DFT results

With r2SCAN0, we obtain for Si_C in LiCO2 [P2_1/c, monoclinic] (with 25% silicon) a calculated widest band gap in the vicinity of the Fermi level of 5.784 eV and a calculated gap between the highest occupied and lowest unoccupied levels of 5.784 eV.
Calculations on Si_Sb in rubidium tin antimonide (Rb2SnSb2) [C2/c, monoclinic] (substituted fraction x = 1/12) with r2SCANh yield a calculated widest band gap in the vicinity of the Fermi level of 1.140 eV, a calculated gap between the highest occupied and lowest unoccupied levels of 1.140 eV, a total spin magnetic moment of the cell of 1 μB and a largest single-site spin moment (m_max) of 0.371 μB.
Calculations on As_Se (site 3 of 3) in ordered InSe0.75S0.25 [P6_3mc, hexagonal] (substituted fraction x = 1/18) with HSE06+D3(BJ) yield a calculated widest band gap in the vicinity of the Fermi level of 0.677 eV, a calculated gap between the highest occupied and lowest unoccupied levels of 0.123 eV and a largest single-site spin moment (m_max) of 0.215 μB.
Calculations on beryllium copper gallium telluride (Be2CuGaTe4) [I-42m, tetragonal] with DD-r2SCANH yield a calculated widest band gap in the vicinity of the Fermi level of 1.635 eV and a calculated gap between the highest occupied and lowest unoccupied levels of 1.635 eV.